MgO (Fm-3m), Ga on Mg's site next to a vacancy of Mg, charge 0, spin 1/2, about Cs symmetry, nucleus: O with 6 Mg at 2.08 to 2.14 Å, 2.94 Å from the atom with the most spin, mean of 2 alike by r2SCAN on HSE06 geometries (remark: HSE06, which gave the structure, may spread the hole too far; in a test radical the isotropic part was over 25% off the all-electron value) → isotropic ¹⁷O hyperfine coupling a -3.60 MHz, axial ¹⁷O hyperfine coupling b (A∥ = a + 2b) -5.60 MHz
β-Ga2O3 film (C2/m phase, (-201) orientation, free-standing, 6 cation layers), indexed on a 12.2 × 3.0 × 5.8 Å cell, 2×1 cell, with 2 × (O added as a peroxide) on each face per 45 Å² cell by r2SCAN+rVV10 (remark: not checked against measurements) → surface energy (mean of both faces, relative to the crystal and free O2 at 0 K) 2.44 J/m2, energy relative to the bulk β (C2/m) phase and free O2 at 0 K 569.7 meV per cation, energy change from the bare film (per O added as a peroxide, taking up O2, negative if favorable) 1.611 eV, magnitude of the difference between its faces' vacuum levels 0.00 eV, change in ionisation energy from the bare film (from the bulk band edge, mean of both faces) 1.45 eV